With r2SCAN, we obtain for Mn5Si3-type pentavanadium trisilicide a mass density of 5.36 g/cm^3. Measurements on it find a density of 5.27 g/cm³ (hexagonal, stabilized by carbon, boron or nitrogen). With r2SCAN, we obtain for Ca2Pt4CuSi3 in #115 (remark: elastically unstable) a mass density of 9.63 g/cm^3. With r2SCAN, we obtain for La2Pt4AuGa3 in #115 a mass density of 12.3 g/cm^3. Calculations on Ba2AuAl7 in P-4m2 with r2SCAN yield a mass density of 4.71 g/cm^3. Calculations on UAuGe in P63/mmc with r2SCAN yield a mass density of 12.7 g/cm^3. Calculations on Ba4SrBi3O12 in #12 with r2SCAN yield a mass density of 7.32 g/cm^3. Calculations on La6RuBi2 in P-62m with r2SCAN+rVV10 yield a mass density of 7.84 g/cm^3. Calculations on KAlSiO4 in #159 with r2SCAN yield a mass density of 2.61 g/cm^3. Experimentally, KAlSiO4 (kalsilite, P63) has a density of 2.621 g/cm³ (from cell volume). Calculations on Cu4Au5Ge in #123 with r2SCAN yield a mass density of 14.3 g/cm^3. Calculations on Ba2AuZn3In4 in #115 with r2SCAN yield a mass density of 7.26 g/cm^3. With r2SCAN, we obtain for U2Co2Sn in #127 a mass density of 12.7 g/cm^3. With r2SCAN+rVV10, we obtain for Ag2CdSnSe4 in #6 a mass density of 5.72 g/cm^3. In experiments on Ag2CdSnSe4 (orthorhombic, Cmc21), the density is 5.821 g/cm³ (calculated from X-ray lattice parameters).